Formula	Space group	Case	Functional	Remark	Result
Co2CuNiP2	P-4m2	-	GGA-PBEsol	-	atomic volume 10.8 A^3/atom
Ag2ZnGeTe4	I-4	substitutional vanadium impurity at the Ge site, 1 in 4	GGA-PBEsol	-	ΔE_sub 0.35 eV
Ba3Hg10In	C2/m	neutral Ba vacancy (18-fold site), 28-atom cell	HSE	-	DOS near EF (about ±0.4 eV) 0.423 states/eV per atom
cubic double perovskite Sr2AlTaO6	-	substitutional Ba impurity at the Sr site, 1 in 8	DD-RSH-CAM	-	theoretical largest eigenvalue gap in the neighborhood of the Fermi level 6.683 eV; theoretical HOMO-LUMO gap 6.683 eV
TaPt2	Immm	neutral H in an interstitial position, 27-atom cell, Ta-rich	GGA-PBEsol	-	defect formation enthalpy ΔHf 0.43 eV
SnSi11	P31m	neutral Cu in an interstitial position, 36-atom cell, Sn-rich	MACE-MPA-0 (machine-learned potential)	-	defect formation enthalpy ΔHf 1.03 eV
Hf2PdAu3	P4mm	(110) surface, 7.4 Å film	r2SCAN+rVV10+SOC	-	DOS near EF (about ±0.2 eV) 0.512 states/eV per atom
millerite (NiS)	R3m	(11-20) surface, 9.4 Å film	GGA-PBEsol	-	specific surface energy 0.81 J/m^2
WSSe	Pm	free-standing 2D crystal, 4 layers	r2SCAN+D3(BJ)	-	mean nearest-neighbour distance 2.443 Å; thickness between the outermost atoms 22.61 Å; average interlayer spacing 6.415 Å
post-perovskite NaNiF3	-	neutral F vacancy (site 2 of 2), 30-atom cell, from the pure elements	HSE	not the ground state; doubtful: it includes the strain energy of another functional's geometry	defect formation enthalpy ΔHf 5.11 eV
WNi7	P-6m2	substitutional Co impurity at the Ni site (site 3 of 3), 1 in 21	HSE	-	DOS near EF (about ±0.4 eV) 0.574 states/eV per atom
KCu3Se2	C2/m	-	HISS	-	theoretical largest eigenvalue gap in the neighborhood of the Fermi level 1.413 eV; theoretical HOMO-LUMO gap 1.413 eV
Mn2FeNi2	C2/m	-	r²SCAN	-	largest atomic spin magnetic moment 2.775 μ_B
PbCdSnTe3	P1	neutral Cd vacancy (site 1 of 2), 36-atom cell, from the pure elements	GGA-PBEsol	-	defect formation enthalpy ΔHf 0.94 eV
LaScMn6Rh6P8	P-6m2	-	GGA-PBEsol	-	DOS near EF (about ±0.4 eV) 0.643 states/eV per atom; DOS spin polarization near EF -13.62 %; largest atomic spin magnetic moment 0.973 μ_B; ScMn3Rh3P4–LaMn3Rh3P4 mixing energy (P-6m2 endmembers as reference) 3.478 meV per atom
Sr3MnFeO7	I4mm	-	GGA-PBEsol	-	DOS near EF (about ±0.4 eV) 0.227 states/eV per atom; largest atomic spin magnetic moment 2.721 μ_B
Hf6TiMoC6N2	Imm2	-	PBEsol+DMFT	-	largest persistent d-electron local moment in the paramagnet 0.191 μ_B; largest unscreened (instantaneous) d-shell local moment 1.746 μ_B; quasiparticle mass enhancement 1.071
HfTi3Br10I2	Cm	-	r²SCAN	doubtful	net spin moment 0.12 μB per atom
Ni4Ga3Ge	R3	neutral Ga antisite on the Ni site (next to 6 Ga, 1 Ge and 6 Ni), 32-atom cell, from the pure elements	MACE-MPA-0 (machine-learned potential)	-	defect formation enthalpy ΔHf 1.63 eV
YSc2N3	P2_1/m	(100) slab, 16.9 Å film	HISS	-	theoretical Eg 1.03 eV
Sr4Al5Ga	Amm2	-	AM05	doubtful: it includes the strain energy of another functional's geometry	heat of formation -0.17 eV per atom
Ca3PdAg2	P4/mmm	substitutional Au impurity at the Pd site, 1 in 4	AM05	doubtful: it includes the strain energy of another functional's geometry	ΔE_sub 0.00 eV
ThCr2Si2-type SrCo2Si2	-	(100) slab, 7.8 Å film	BLYP	doubtful: it includes the strain energy of another functional's geometry	specific surface energy 1.08 J/m^2
Sc3Ag3InSe8	R-3m	neutral Sc interstitial, 30-atom cell	r²SCAN	-	DOS near EF (about ±0.4 eV) 0.154 states/eV per atom